First-principles data

compound	case	functional	remark	result
GaN (000$\bar{1}$) face covered with adsorbed hydrogen	neutral Mg atom on Ga's site, H adatoms at 0.75 per surface atom, 1.05 nm² cell	r2SCAN+rVV10	this method missed its lab check; may include the trapping of the dopant's carrier; the polar slab has an unscreened field	subsurface segregation energy from layer 6 to layer 2, negative if favored -0.58 eV; energy change on moving the atom from the sixth to the fourth layer -0.24 eV
clean GaAs(111)B-2×2	neutral Zn atom on Ga's site, 1.66 nm² cell	RPBE//r2SCAN+rVV10	r2SCAN+rVV10 missed its lab check; may include the trapping of the dopant's carrier	subsurface segregation energy from layer 6 to layer 2, negative if favored 0.37 eV; energy change on moving the atom from the sixth to the fourth layer -0.02 eV
4H-SiC(000$\bar{1}$) covered by adsorbed hydrogen	neutral As atom on Si's site, 0.98 nm² supercell	rev-vdW-DF2//r2SCAN+rVV10	r2SCAN+rVV10 missed its lab check; a state is metallic, and so sensitive to the k-mesh; a structure isn't fully relaxed	segregation energy from the sixth atomic layer to the second atomic layer (negative if favourable) 0.18 eV
bare GaAs(111)B-(2×2)	neutral In atom on Ga's site, 1.66 nm² surface cell	rev-vdW-DF2//r2SCAN+rVV10	r2SCAN+rVV10 missed its lab check	subsurface segregation energy from layer 6 to layer 2, negative if favored -0.17 eV; energy change on moving the atom from the sixth to the fourth layer -0.07 eV
4H-SiC(000$\bar{1}$) covered by adsorbed hydrogen	neutral Ga atom on Si's site, 0.98 nm² supercell	RPBE//r2SCAN+rVV10	r2SCAN+rVV10 missed its lab check; a state is metallic, and so sensitive to the k-mesh	segregation energy from the sixth atomic layer to the second atomic layer (negative if favourable) 0.12 eV; segregation energy from the sixth atomic layer to the fourth atomic layer (negative if favourable) 0.01 eV
H-covered 4H-SiC(000-1)	neutral Al atom on Si's site, 0.98 nm² cell	r2SCAN+rVV10	this method missed its lab check	subsurface segregation energy from layer 6 to layer 2, negative if favored 0.18 eV; energy change on moving the atom from the sixth to the fourth layer -0.03 eV
H-covered 4H-SiC(000-1)	neutral P atom on Si's site, 0.98 nm² cell	rev-vdW-DF2//r2SCAN+rVV10	r2SCAN+rVV10 missed its lab check; its electronic state is in doubt	subsurface segregation energy from layer 6 to layer 2, negative if favored 0.14 eV; energy change on moving the atom from the sixth to the fourth layer 0.02 eV
GaN (000$\bar{1}$) face covered with adsorbed hydrogen	neutral Al atom on Ga's site, H adatoms at 0.75 per surface atom, 1.05 nm² cell	rev-vdW-DF2//r2SCAN+rVV10	r2SCAN+rVV10 missed its lab check	subsurface segregation energy from layer 6 to layer 2, negative if favored -0.01 eV; energy change on moving the atom from the sixth to the fourth layer 0.00 eV
GaN (0001) face covered with adsorbed hydrogen	neutral C atom on N's site, H adatoms at 0.75 per surface atom, 1.05 nm² cell	RPBE//r2SCAN+rVV10	r2SCAN+rVV10 missed its lab check; the polar slab has an unscreened field	subsurface segregation energy from layer 6 to layer 2, negative if favored -0.25 eV; energy change on moving the atom from the sixth to the fourth layer -0.10 eV
Cl-passivated Si(110)	neutral Ga atom on Si's site, 1.25 nm² surface cell	HSE06-D3(BJ)//r2SCAN+rVV10	r2SCAN+rVV10 missed its lab check; includes the strain of a crowded layer; its electronic state is in doubt	subsurface segregation energy from layer 6 to layer 2, negative if favored 0.10 eV; energy change on moving the atom from the sixth layer to the third layer 0.02 eV
H-passivated Si(110)	neutral S atom on Si's site, 1.25 nm² surface cell	RPBE//r2SCAN+rVV10	r2SCAN+rVV10 missed its lab check	subsurface segregation energy from layer 6 to layer 2, negative if favored 0.16 eV; energy change on moving the atom from the sixth layer to the third layer 0.07 eV; energy change on moving the atom from the sixth to the fourth layer 0.00 eV; segregation energy from the sixth atomic layer to the top atomic layer, with that site's H gone to the gas as ½ H2 (negative if favourable) -1.24 eV